non-crystalline InGaZnO4, Ga atom (bonded to 4 O; 3.02 Å from the defect) at interstitial H (charge +1; as a hydroxyl; nearest metals Ga at 2.4 Å, Ga at 2.5 Å, Zn at 2.7 Å, Ga at 3.0 Å and Ga at 3.1 Å) by HSE06 on r²SCAN geometries (remark: such values missed their lab check; a learned potential made the glass) -> ⁷¹Ga quadrupolar coupling constant C_Q 10.1 MHz